Simulation summary

compound & space group & case & functional & remark & result \\
\hline
regular Al–O bond near the amorphous Al2O3/bixbyite In2O3(001) heterojunction & - & 2.0 Å into the amorphous Al2O3 from interface 2, total charge 0, reaction: Al-O + H2 → Al-H + H-O & r2SCAN+rVV10 + transition-state theory with a kT/h prefactor & one path at one site in one model; may include a change elsewhere in the stack; an end point may not be fully relaxed; the path dips below its start; not checked against measurements & log₁₀ of the forward reaction rate (s⁻¹) including zero-point energy at 125 °C 10.1; log₁₀ of the forward reaction rate (s⁻¹) including zero-point energy at 400 °C 11.5 \\
gaseous BHBr2 & - & name: dibromoborane & binary-encounter-Bethe (BEB) theory on Hartree-Fock orbitals with an ωB97M-V threshold & not checked against measurements & σ_ion (total, electron impact, 12 eV) 0.256 Å²; σ_ion (total, electron impact, 15 eV) 1.65 Å²; σ_ion (total, electron impact, 20 eV) 4.19 Å²; σ_ion (total, electron impact, 30 eV) 7.34 Å²; σ_ion (total, electron impact, 50 eV) 9.55 Å²; σ_ion (total, electron impact, 70 eV) 9.75 Å² \\
the reaction SiI3OC(CH3)(CHC(CH3)(O))* → acac* + SiI3* on Si-terminated CoSi2(111) & - & acac: acetylacetonate & r2SCAN+rVV10//rev-vdW-DF2 & the same calculation in rev-vdW-DF2 missed its lab check; a lower, chelated state may have been missed; only an estimate, as no saddle converged & forward activation barrier from the adsorbed reactant 0.75 eV \\
the reaction Ru(EtCp)(dmpd)* → Ru(cyclo[C(CHCH3)CHCHCHCH])(dmpd)* + H* on Ru(0001) & - & dmpd: 2,4-dimethylpentadienyl & RPBE//rev-vdW-DF2 & this method puts whole depositions too far uphill; an adsorbed state has a lower form, perhaps behind a barrier & reaction energy with each species adsorbed separately -1.11 eV \\
the reaction Ru(acac)(CO)* → Ru(CO)* + acac* on Al-terminated RuAl(100) & - & acac: acetylacetonate & r2SCAN+rVV10//rev-vdW-DF2 & this method puts whole depositions too far uphill & reaction energy with each species adsorbed separately 0.88 eV \\
Si2Ti & Fddd & free-standing (001) slab, 0.64 nm thick,, a < b < c, 3 atomic layers thick, ordered H adlayer on the top surface at 5.1 atoms/nm² & r²SCAN & - & density of states at the Fermi energy per conductor atom 0.501 states/(eV atom) \\
orthorhombic HfO2(100) on amorphous SiO2 & - & Si atom (bonded to 4 O at 1.59 to 1.64 Å; bonded to the added O; 0.5 Å into the amorphous SiO2 from the interface) at interstitial O (charge -2; 0.6 Å into the amorphous SiO2 from the interface) in a stack & r2SCAN ΔSCF on HSE06 geometries & atoms' shifts narrowly missed their lab check; one small model of the interface; the frozen core made Si's shifts 12% too large in test molecules & ΔBE (Si 2p, same atom, with defect minus without) -1.64 eV \\
Mo5Si3 & I4/mcm & Si_Mo-V_Mo pair & r²SCAN & this method missed its lab check on diffusion in compounds & defect formation energy (effective), E_f^eff, for the on-stoichiometry crystal at 300 °C 3.03 eV \\
InGaZnO4 (amorphous, 6.9 surface OH per nm²) & - & surface In atom (bonded to 4 O, and to C of the adsorbate; 1.3 Å below the adsorbate-free surface's top heavy atom) beside intact adsorbed MgCp2, adsorbed at a surface density of 0.86 × 10¹⁴ per cm² & r2SCAN on r2SCAN+rVV10 geometries & one small patch, and a learned potential made the glass; the surface is metastable, as it has a lower form; partly dissociated, with a bond stretched by over 18%; a bond of the surface opens & Bader atomic charge q(In) in the electronic ground state 1.80 e; In Bader charge (core-hole state, incl. hole charge) 2.16 e \\
isolated neutral Cl–Y atom pair & - & lowest electronic state found, relative to the separated-atom limit & scalar-relativistic ωB97M-V & not checked against measurements & interaction energy at a separation of 0.2 Å 11983.5 eV; interaction energy at a separation of 0.25 Å 7331.9 eV; interaction energy at a separation of 0.3 Å 4795.5 eV; interaction energy at a separation of 0.35 Å 3328.0 eV; interaction energy at a separation of 0.4 Å 2401.0 eV; interaction energy at a separation of 0.45 Å 1719.1 eV \\
gaseous GeN & - & name: germanium mononitride & B2GP-PLYP-D3(BJ)//ωB97X-D3(BJ) & not checked against measurements & anion vertical detachment energy 3.19 eV \\
solid B3N3H12 (SMILES [BH2-]1[NH2+][BH2-][NH2+][BH2-][NH2+]1) & - & molecular crystal, space group Pbcm, 4 formula units per primitive cell & rev-vdW-DF2 & this method missed its lab check on differences between like compounds; probably too high, as the crystal has no thermal expansion or disorder & Δ_subS at 298 K and 1 bar 188 J/(mol K) \\
La2Te5 & Cmcm & r2SCAN-relaxed structure, a < c < b & PBEsol & without dispersion, so weakly bound layers or chains may lie too far apart & (ρ₀λ)_a, constant mean free path 16.4 ×10⁻¹⁶ Ω m²; (ρ₀λ)_b, constant mean free path 37600 ×10⁻¹⁶ Ω m²; resistivity–mean free path product for transport along c, constant-λ approximation 16.4 ×10⁻¹⁶ Ω m²; resistivity times electron mean free path (same λ for all states, from the directional mean of the conductivity) 24.7 ×10⁻¹⁶ Ω m² \\
first transition state in the aqueous cleavage of the Sn-O bond of Sn(OH)3-OGa(OH)2(H2O) (a cluster model of an oxide of In, Ga, Zn or Sn, such as IGZO or ITO) by H3PO4 & - & 3 further explicit waters, etchant at 1 mol/L, a path on which the metal first binds the new group; at this point: Sn-O forms & ωB97M-V/SMD//B3LYP-D4 & - & WBI of the Sn–O bond to the leaving group 0.40; net atomic charge of the tin centre from intrinsic atomic orbitals 1.97 e; IAO partial charge of the leaving oxygen atom -0.84 e; WBI of the forming Sn–O bond 0.04 \\
normal spinel Al2MgO4 & - & point defect La_Mg & r²SCAN & - & Q_Bader(La), q = +1 2.11 e \\
WF6 adsorbed on bare Al(111) & - & coverage 0.91 per nm², intact & rev-vdW-DF2 & partly dissociated, with a bond stretched by over 18%; at best metastable, as a reacted form is lower in r2SCAN+rVV10 & shortest interfacial W-Al bond, adsorbate W to substrate Al 2.74 Å \\
buckled-dimer p(2×2) phase of the clean (100) face of germanium & - & reaction AsH3 → AsH2* + H*, slab cell with a surface area of 1.28 nm² & rev-vdW-DF2//r2SCAN+rVV10 & not checked against measurements & ΔE, separated reactants → adsorbed products -1.22 eV \\
parallel bilayer of CdI2-type ZnCl2 on H-MoTe2 in AbA BcA stacking & - & site letters run upward, cations lowercase and anions uppercase, layers constrained to equal in-plane lattice constants & rev-vdW-DF2 with spin-orbit coupling & not checked against measurements & VB edge position at K relative to E_vac on the upper side -4.868 eV; share of the VBM partial charge density in layer 1 from the bottom 100 %; share of the VBM partial charge density in layer 2 from the bottom 0.00 %; E_CBM(K) − E_vac (top side) -3.872 eV; CBM weight on layer 1 from the bottom 100 %; CBM weight on layer 2 from the bottom 0.00 % \\
gas-phase reaction Ga(tBu)3 + H2O → Ga(tBu)2(OH) + isobutane & - & - & transition-state theory on CCSD(T)//PBE0-D3(BJ) & not checked against measurements; the barrier from the reactants' complex may be much higher & log10 of the effective first-order rate constant in s⁻¹ for 100 Pa of coreactant at 200 °C -2.9; log10 of the effective first-order rate constant in s⁻¹ for 100 Pa of coreactant at 300 °C -2.0; log10 of the effective first-order rate constant in s⁻¹ for 100 Pa of coreactant at 400 °C -1.3 \\
NiSi & Pnma & Al diffusion by exchange with a vacancy, substitutional on the Si site, paired with a Si vacancy, b < a < c setting & PBEsol on r2SCAN geometries & not checked against measurements & Eb(solute–vacancy), with Eb > 0 for attraction -0.04 eV \\
the gas-phase ligand exchange Cu(iPr-amd) + Zn(C2H5)2 → Cu(C2H5) + Zn(iPr-amd)(C2H5) & - & iPr-amd: N,N'-diisopropylacetamidinate & ωB97X-D3(BJ) & - & Cu–C internuclear separation for the new bond in the first-listed product 1.92 Å; Mayer bond order (MBO) of the newly formed Cu–C bond in the first product 1.09; Hirshfeld charge of Cu in the first product 0.26 e; r_Zn–N (new bond in product 2) 2.03 Å; MBO(Zn–N) for the new bond in the second product 0.99; Zn Hirshfeld charge (product 2) 0.48 e \\
AuLa2 & Pnma & r2SCAN-relaxed structure, b < a < c & r²SCAN & - & (ρ₀λ)_a, constant mean free path 18.1 ×10⁻¹⁶ Ω m²; (ρ₀λ)_b, constant mean free path 16.2 ×10⁻¹⁶ Ω m²; resistivity–mean free path product for transport along c, constant-λ approximation 36.4 ×10⁻¹⁶ Ω m²; resistivity times electron mean free path (same λ for all states, from the directional mean of the conductivity) 20.8 ×10⁻¹⁶ Ω m² \\
Al5O12Y3 garnet & - & point defect La_Al, at the 16a Wyckoff position with 6 O nearest neighbours, average distance 1.92 Å & r2SCAN with HSE06 band edges & a further charge may be stable & maximum stable charge state, q_max 1 e; lowest stable defect charge state 0.00 e \\
Si0.5Ge0.5(100)(2×1) with one H per dimer atom, after H-to-Br exchange of 0.8 H/nm² & - & A = 1.23 nm² per surface cell & r2SCAN+rVV10 & one random arrangement of the alloy & mean Bader charge before modification of surface Si bonded to 1 Br of the added atoms 0.76 e; mean atoms-in-molecules (AIM) Bader charge after the modification for surface Si having 1 added Br in its coordination shell 0.60 e; bond distance before modification, averaged over the intact back bonds to the Ge and Si neighbors of surface Si that goes on to bind 1 added Br 2.389 Å; average intact back-bond distance to Ge and Si on the modified surface, for surface Si coordinated by 1 added Br 2.387 Å \\